Relaxed structures from a DFT study of Cd on Al's site at the Al core of the 30° Shockley partial in AlP (F-43m)

They can include metastable forms and reference structures, such as a clean host or a free molecule. Learned potentials proposed many of the starting structures, and made any amorphous part.

The defect in the dipole's cell (Al287CdP288, net moment 1 μB), relaxed in r2SCAN:
576
Lattice="20.7067 -18.9869 0.9243 19.6401 18.9869 -0.847 0 0 15.4947" pbc="T T T"
P 12.066 9.08 -0.359
Al 27.74 9.873 -0.303
P 16.601 5.922 -0.197
P 23.32 5.915 -0.166
Al 18.843 6.705 -0.165
Al 25.55 6.703 -0.218
P 18.815 9.075 -0.181
P 25.518 9.072 -0.225
Al 14.32 9.861 -0.244
Al 21.053 9.86 -0.176
P 14.347 12.234 -0.219
Al 16.594 13.03 -0.151
Al 23.284 13.018 -0.173
P 21.159 2.755 -0.084
Al 23.389 3.544 -0.105
Al 16.669 3.556 -0.131
P 21.053 12.231 -0.144
P 16.658 15.402 -0.07
P 23.307 15.39 -0.101
Al 14.695 0.403 0.04
Al 21.278 0.386 0.035
Al 18.907 16.207 -0.046
P 12.533 -0.444 0.128
Al 25.937 -2.766 0.227
Al 12.556 -2.819 0.273
P 28.291 -6.713 0.377
Al 10.359 -6.079 0.449
P 30.55 -3.481 0.373
Al 30.537 -5.872 0.466
P 10.396 -3.753 0.453
P 8.099 -6.758 0.572
Al 5.881 -2.793 0.682
Al 32.821 -2.722 0.784
P 5.934 -0.41 0.815
Al 3.777 0.429 0.919
P 39.813 -0.404 1.019
P 32.994 -0.36 1.139
Al 37.592 0.398 1.075
P 4.089 2.785 1.158
Al 6.364 3.553 1.224
P 6.42 5.925 1.326
Al 33.31 3.613 1.402
P 33.35 5.978 1.448
Al 8.681 6.686 1.501
P 9.255 -0.593 1.613
P 11.03 2.715 1.609
P 31.08 2.927 1.569
Al 28.877 6.776 1.61
P 28.865 9.133 1.623
Al 10.942 9.898 1.556
Al 13.27 3.547 1.723
P 13.215 5.918 1.65
P 26.67 5.93 1.715
Al 15.465 6.704 1.728
P 15.449 9.075 1.704
Al 24.402 9.856 1.72
P 24.395 12.226 1.748
P 17.797 2.76 1.828
P 24.508 2.759 1.839
Al 20.034 3.546 1.842
Al 26.731 3.555 1.771
P 19.966 5.916 1.78
Al 22.201 6.701 1.771
P 22.17 9.072 1.758
Al 17.693 9.865 1.754
P 17.708 12.237 1.786
Al 19.948 13.029 1.803
P 28.994 -0.418 1.876
P 20.002 15.402 1.883
Al 22.237 16.206 1.862
P 15.722 -0.398 2.031
P 22.409 -0.408 1.983
Al 11.359 0.385 1.982
Al 17.945 0.395 1.986
Al 24.628 0.388 1.963
P 18.091 -16.213 2.118
Al 20.324 -15.415 2.084
P 20.324 -3.561 2.107
Al 15.852 -2.767 2.135
Al 22.558 -2.774 2.114
P 20.392 -13.042 2.164
Al 22.632 -12.254 2.174
Al 15.937 -12.236 2.219
P 15.941 -9.867 2.248
P 22.655 -9.881 2.202
Al 18.173 -9.084 2.204
Al 24.899 -9.096 2.246
P 18.15 -6.714 2.189
P 24.89 -6.723 2.219
Al 20.384 -5.93 2.173
P 13.634 -3.569 2.232
P 27.09 -3.56 2.201
Al 29.33 -2.733 2.239
Al 31.058 0.648 2.157
Al 13.675 -5.942 2.27
Al 27.135 -5.929 2.289
Al 9.224 -2.898 2.304
P 29.409 -9.912 2.385
Al 11.468 -9.105 2.378
P 11.454 -6.743 2.41
P 31.667 -6.699 2.431
Al 6.98 -5.979 2.519
Al 33.927 -5.935 2.626
P 6.998 -3.613 2.569
Al 7.245 0.397 2.624
P 33.98 -3.561 2.704
Al 36.25 -2.779 2.796
P 2.752 -0.405 2.866
Al 0.541 0.405 2.916
P 36.466 -0.41 2.986
Al 34.243 0.368 3.065
P 7.545 2.718 3.145
P 34.391 2.76 3.305
Al 32.239 6.747 3.406
Al 9.826 3.463 3.482
Al 30.033 3.682 3.546
P 9.82 5.857 3.466
P 29.992 6.033 3.534
P 12.066 9.08 3.515
Al 12.065 6.693 3.566
P 25.524 9.084 3.648
Al 14.317 9.869 3.628
Al 27.748 9.89 3.572
P 14.338 12.246 3.649
P 14.406 2.754 3.698
P 27.855 2.761 3.7
Al 16.657 3.543 3.747
P 16.595 5.912 3.678
P 23.324 5.92 3.708
Al 18.838 6.702 3.71
Al 25.553 6.713 3.654
P 18.816 9.074 3.693
Al 21.055 9.863 3.698
P 21.065 12.238 3.729
Al 16.588 13.031 3.724
Al 23.3 13.03 3.7
Al 27.966 0.374 3.85
P 21.164 2.758 3.789
Al 23.39 3.549 3.767
P 16.644 15.403 3.809
P 23.357 15.408 3.77
Al 18.891 16.205 3.829
P 19.085 -0.403 3.919
P 25.742 -0.405 3.921
Al 14.538 0.394 3.934
Al 21.302 0.39 3.909
P 21.434 -16.208 4.014
Al 23.68 -15.411 4.026
Al 19.204 -2.771 4.037
P 12.278 -0.408 4.048
Al 16.973 -15.42 4.067
P 17.039 -13.042 4.142
P 23.753 -13.04 4.113
Al 19.272 -12.25 4.108
P 19.29 -9.876 4.138
Al 21.528 -9.089 4.136
P 21.512 -6.717 4.118
Al 17.033 -5.932 4.128
Al 23.754 -5.933 4.143
P 16.979 -3.563 4.067
P 23.698 -3.564 4.071
Al 25.939 -2.766 4.107
Al 26.002 -12.254 4.178
P 26.036 -9.877 4.195
Al 14.827 -9.09 4.196
P 14.806 -6.724 4.19
P 28.299 -6.699 4.248
P 30.573 -3.459 4.239
Al 12.491 -2.775 4.152
P 12.602 -9.883 4.282
Al 28.287 -9.086 4.298
Al 10.305 -5.917 4.331
Al 30.545 -5.86 4.335
P 10.257 -3.509 4.342
P 8.092 -6.731 4.447
Al 5.956 -2.789 4.55
Al 32.868 -2.75 4.647
P 6.23 -0.414 4.64
Al 3.965 0.397 4.763
Al 31.132 0.647 4.759
P 39.754 -0.405 4.899
P 33.203 -0.425 5.041
Al 37.54 0.401 4.957
P 4.121 2.767 5.022
Al 6.383 3.544 5.08
P 6.43 5.92 5.187
Al 33.341 3.626 5.27
P 33.361 5.988 5.327
Al 8.686 6.689 5.368
Al 10.942 9.903 5.428
P 10.985 2.685 5.509
P 31.134 2.903 5.461
P 13.203 5.9 5.528
Al 28.88 6.767 5.484
P 28.866 9.126 5.493
Al 13.246 3.523 5.607
Al 26.729 3.557 5.625
P 26.67 5.93 5.584
Al 15.456 6.695 5.599
Al 22.2 6.702 5.643
P 15.446 9.069 5.572
P 22.167 9.072 5.632
Al 17.691 9.861 5.626
Al 24.399 9.854 5.593
P 24.389 12.222 5.627
P 17.801 2.76 5.699
P 24.508 2.759 5.709
Al 20.036 3.548 5.713
P 19.965 5.917 5.652
P 17.71 12.234 5.655
Al 19.95 13.028 5.672
P 20.007 15.402 5.745
Al 22.242 16.211 5.72
P 15.736 -0.405 5.841
P 29.198 -0.348 5.785
Al 17.952 0.394 5.828
Al 24.634 0.39 5.842
P 22.413 -0.406 5.864
P 18.08 -16.211 5.99
Al 20.316 -15.411 5.958
P 20.389 -13.038 6.037
Al 22.628 -12.244 6.048
P 20.327 -3.558 5.987
Al 15.852 -2.773 5.99
Al 22.562 -2.772 5.991
Al 15.946 -12.229 6.094
P 15.945 -9.861 6.127
P 22.658 -9.871 6.075
Al 18.176 -9.081 6.081
Al 24.904 -9.085 6.121
P 18.152 -6.711 6.069
P 24.902 -6.71 6.093
Al 13.679 -5.949 6.125
Al 20.387 -5.928 6.05
P 13.635 -3.58 6.063
P 27.123 -3.535 6.071
Al 29.369 -2.694 6.112
Al 11.236 0.375 6.067
Al 11.468 -9.113 6.217
P 11.456 -6.752 6.214
Al 27.15 -5.911 6.162
P 29.411 -9.909 6.255
P 31.666 -6.693 6.304
Al 6.973 -5.985 6.405
Al 9.195 -2.892 6.406
Al 33.927 -5.938 6.508
P 6.974 -3.625 6.483
P 33.977 -3.564 6.597
Al 36.245 -2.773 6.681
P 2.781 -0.397 6.666
Al 0.564 0.407 6.739
Al 7.119 0.419 6.714
P 36.449 -0.403 6.896
Al 34.238 0.426 6.989
P 7.505 2.754 7.041
P 9.207 -0.583 7.084
P 34.404 2.795 7.192
P 9.812 5.87 7.341
Al 32.235 6.761 7.28
Al 9.802 3.482 7.369
Al 30.016 3.636 7.399
P 30.001 6 7.399
Al 12.061 6.696 7.439
P 12.066 9.082 7.387
Al 27.738 9.877 7.44
Al 25.548 6.702 7.527
P 25.517 9.072 7.52
Al 14.321 9.861 7.499
P 14.348 12.234 7.518
P 14.43 2.758 7.568
P 27.832 2.785 7.572
Al 23.388 3.547 7.639
Al 16.668 3.557 7.616
P 16.599 5.923 7.551
P 23.318 5.916 7.58
Al 18.841 6.706 7.583
P 18.813 9.076 7.567
Al 21.051 9.861 7.572
P 21.052 12.232 7.604
Al 16.595 13.029 7.595
Al 23.283 13.019 7.575
P 23.306 15.391 7.647
Al 28.017 0.424 7.684
P 21.159 2.756 7.662
P 16.662 15.401 7.677
Al 18.911 16.207 7.7
P 19.05 -0.4 7.794
P 25.793 -0.393 7.776
Al 14.693 0.403 7.787
Al 21.278 0.387 7.779
P 21.441 -16.207 7.877
Al 16.99 -15.409 7.949
Al 23.688 -15.412 7.886
P 16.961 -3.556 7.942
P 23.713 -3.555 7.943
Al 19.191 -2.767 7.909
P 12.532 -0.444 7.875
P 17.046 -13.034 8.018
P 23.756 -13.04 7.977
Al 26.008 -12.263 8.044
Al 19.278 -12.245 7.984
P 19.296 -9.873 8.012
Al 21.533 -9.085 8.011
P 21.521 -6.713 7.991
Al 17.023 -5.927 8.003
Al 23.762 -5.926 8.016
Al 12.555 -2.819 8.02
Al 25.957 -2.758 7.976
P 26.037 -9.883 8.066
Al 14.817 -9.083 8.071
P 14.791 -6.713 8.066
P 28.297 -6.702 8.123
P 30.562 -3.468 8.122
P 12.583 -9.857 8.157
Al 28.287 -9.09 8.17
Al 10.358 -6.079 8.195
Al 30.543 -5.866 8.213
P 10.396 -3.753 8.2
P 8.098 -6.755 8.317
Al 5.88 -2.792 8.43
Al 32.84 -2.744 8.529
P 5.934 -0.409 8.563
Al 3.776 0.43 8.666
P 39.832 -0.405 8.759
Al 37.619 0.404 8.809
P 33.063 -0.38 8.882
P 4.088 2.785 8.905
Al 6.363 3.553 8.971
P 6.42 5.925 9.072
Al 33.338 3.628 9.159
P 33.356 5.988 9.199
Al 8.681 6.686 9.248
P 31.103 2.939 9.343
Al 28.877 6.777 9.34
Al 10.941 9.897 9.303
P 9.254 -0.593 9.361
P 11.03 2.715 9.356
P 13.215 5.918 9.397
P 28.865 9.133 9.359
Al 13.27 3.547 9.47
Al 26.727 3.557 9.521
P 19.965 5.917 9.527
P 26.67 5.931 9.457
Al 15.464 6.706 9.475
Al 22.2 6.703 9.518
P 15.448 9.077 9.45
P 22.169 9.073 9.505
Al 17.692 9.866 9.503
Al 24.401 9.857 9.466
P 17.706 12.238 9.535
P 24.395 12.227 9.495
P 17.796 2.761 9.575
P 24.506 2.76 9.579
Al 20.033 3.548 9.587
Al 19.946 13.029 9.551
P 20 15.403 9.632
Al 22.236 16.206 9.611
P 22.417 -0.406 9.718
P 29.055 -0.397 9.678
Al 11.359 0.385 9.729
Al 17.943 0.396 9.731
Al 24.638 0.391 9.691
Al 20.331 -15.411 9.831
P 15.721 -0.398 9.777
Al 31.136 0.649 9.759
P 18.1 -16.208 9.865
P 20.397 -13.039 9.91
Al 22.636 -12.251 9.92
P 22.659 -9.877 9.949
P 18.153 -6.712 9.935
Al 20.387 -5.927 9.919
P 20.328 -3.558 9.852
Al 15.852 -2.767 9.881
Al 22.563 -2.772 9.859
Al 15.944 -12.231 9.969
P 15.944 -9.863 9.995
Al 18.176 -9.082 9.951
Al 24.903 -9.091 9.993
P 24.898 -6.717 9.967
Al 13.675 -5.942 10.016
Al 27.144 -5.922 10.038
P 13.634 -3.57 9.978
P 27.108 -3.548 9.952
Al 29.357 -2.737 10.009
P 29.409 -9.912 10.131
Al 11.468 -9.105 10.123
Al 9.224 -2.898 10.051
P 11.454 -6.743 10.156
P 31.666 -6.7 10.179
Al 6.98 -5.977 10.266
P 6.997 -3.612 10.316
Al 33.931 -5.951 10.369
P 33.99 -3.585 10.444
Al 7.244 0.396 10.372
Al 36.253 -2.779 10.543
P 2.753 -0.405 10.614
P 36.51 -0.412 10.714
Al 0.541 0.405 10.667
Al 34.305 0.384 10.804
P 7.544 2.718 10.892
P 34.402 2.771 11.063
Al 9.825 3.462 11.229
P 9.819 5.856 11.213
Al 32.241 6.755 11.159
Al 30.006 3.714 11.303
P 29.986 6.058 11.266
Al 12.064 6.692 11.313
P 12.065 9.078 11.262
Al 27.749 9.889 11.313
P 14.406 2.754 11.446
P 16.595 5.914 11.426
Al 25.553 6.714 11.399
P 18.816 9.074 11.441
P 25.524 9.085 11.393
Al 14.317 9.867 11.377
Al 21.054 9.864 11.446
P 14.336 12.243 11.402
Al 23.299 13.03 11.448
P 21.162 2.758 11.532
P 27.841 2.767 11.451
Al 16.657 3.544 11.494
Al 23.388 3.549 11.511
P 23.324 5.92 11.453
Al 18.838 6.702 11.458
P 21.065 12.238 11.477
Al 16.584 13.032 11.473
P 23.357 15.408 11.518
Al 21.301 0.39 11.646
Al 27.934 0.382 11.625
P 16.639 15.405 11.561
Al 18.888 16.205 11.579
P 19.084 -0.403 11.661
P 25.719 -0.409 11.652
Al 14.539 0.394 11.681
P 21.434 -16.208 11.763
Al 16.983 -15.416 11.819
Al 23.68 -15.412 11.774
P 16.98 -3.561 11.813
P 23.697 -3.565 11.816
Al 19.204 -2.77 11.781
P 12.279 -0.409 11.795
P 17.046 -13.038 11.89
P 23.752 -13.041 11.861
Al 26.002 -12.257 11.925
Al 19.277 -12.248 11.855
P 19.292 -9.874 11.885
P 26.034 -9.881 11.942
Al 14.828 -9.087 11.944
Al 21.529 -9.089 11.882
P 14.807 -6.721 11.936
P 21.512 -6.718 11.864
Al 17.034 -5.93 11.875
Al 23.753 -5.935 11.89
Al 12.492 -2.775 11.899
Al 25.938 -2.769 11.858
P 12.602 -9.876 12.028
Al 28.285 -9.091 12.045
P 28.296 -6.706 11.997
P 30.575 -3.47 12.005
Al 10.305 -5.918 12.077
Al 30.542 -5.867 12.087
P 10.257 -3.51 12.089
P 8.092 -6.732 12.191
Al 5.956 -2.79 12.298
Al 32.886 -2.784 12.392
P 6.229 -0.414 12.389
Al 3.963 0.396 12.514
P 33.336 -0.504 12.725
P 39.754 -0.406 12.652
Al 37.538 0.397 12.712
Cd 31.129 0.606 12.688
P 4.12 2.766 12.771
Al 6.383 3.542 12.828
P 6.428 5.917 12.935
Al 33.334 3.655 13.025
P 33.376 6.013 13.076
Al 8.684 6.685 13.115
P 31.118 3.039 13.206
Al 28.877 6.775 13.232
P 28.865 9.132 13.238
Al 10.94 9.897 13.176
P 10.985 2.684 13.256
P 13.203 5.899 13.275
P 26.667 5.935 13.33
Al 15.456 6.696 13.348
P 15.445 9.069 13.322
Al 24.401 9.853 13.341
P 17.802 2.76 13.446
Al 13.246 3.522 13.354
Al 26.717 3.563 13.377
P 19.967 5.915 13.4
Al 22.202 6.7 13.39
P 22.169 9.07 13.379
Al 17.691 9.861 13.374
P 17.708 12.235 13.404
P 24.39 12.221 13.374
Al 19.948 13.028 13.42
P 24.499 2.759 13.453
Al 20.038 3.546 13.46
P 20.005 15.402 13.494
Al 22.241 16.21 13.468
P 15.739 -0.404 13.588
P 22.396 -0.409 13.604
P 29.029 -0.43 13.558
Al 17.956 0.394 13.574
Al 24.612 0.388 13.58
P 18.081 -16.215 13.742
Al 20.315 -15.415 13.708
P 20.323 -3.559 13.733
Al 15.852 -2.772 13.737
Al 22.557 -2.775 13.736
P 20.387 -13.042 13.786
Al 15.956 -12.216 13.843
Al 22.626 -12.25 13.796
P 22.651 -9.879 13.823
Al 18.18 -9.077 13.828
P 18.152 -6.708 13.816
P 24.886 -6.728 13.841
Al 20.386 -5.928 13.797
P 13.636 -3.578 13.81
P 27.09 -3.575 13.823
Al 11.237 0.375 13.814
P 15.95 -9.851 13.875
Al 24.896 -9.098 13.869
Al 13.679 -5.948 13.873
Al 27.131 -5.939 13.912
Al 29.328 -2.732 13.87
P 29.409 -9.914 14.003
Al 11.468 -9.11 13.966
P 11.456 -6.749 13.961
P 31.663 -6.703 14.055
Al 6.976 -5.989 14.153
P 6.975 -3.628 14.23
Al 9.196 -2.893 14.153
Al 33.923 -5.947 14.265
P 33.97 -3.579 14.363
Al 36.231 -2.772 14.431
P 2.776 -0.398 14.417
Al 0.557 0.404 14.494
Al 7.12 0.418 14.461
P 36.432 -0.401 14.653
Al 34.203 0.411 14.732
P 9.207 -0.583 14.831
P 7.505 2.754 14.789
P 34.391 2.784 14.934
Al 32.231 6.764 15.028
Al 9.802 3.481 15.117
Al 29.994 3.667 15.147
P 9.811 5.869 15.089
P 29.988 6.028 15.157
Al 12.061 6.695 15.187
P 14.431 2.758 15.316
P 27.818 2.782 15.313
Al 27.934 0.409 15.428
P 19.051 -0.4 15.543
P 25.725 -0.404 15.528
P 21.44 -16.21 15.628
Al 23.687 -15.415 15.635
Al 16.976 -15.417 15.696
P 23.754 -13.044 15.726
Al 19.275 -12.25 15.732
P 21.513 -6.72 15.739
P 16.961 -3.555 15.689
P 23.697 -3.565 15.69
Al 19.19 -2.768 15.657
P 17.044 -13.04 15.766
Al 26.006 -12.267 15.793
P 19.293 -9.877 15.76
P 26.034 -9.889 15.814
Al 14.817 -9.081 15.819
Al 21.529 -9.091 15.759
P 14.791 -6.711 15.814
Al 17.022 -5.926 15.75
Al 23.753 -5.935 15.764
P 12.582 -9.853 15.905
Al 28.284 -9.097 15.919
